Ru in P63/mmc, P trapped at a vacancy, P next to 12 Ru, including the vacancy's formation, P taken from P2 gas by DFT-r2SCAN (remark: not checked against measurements) -> E_sol (no ZPE) -0.61 eV, solution energy E_sol including zero-point energy -0.62 eV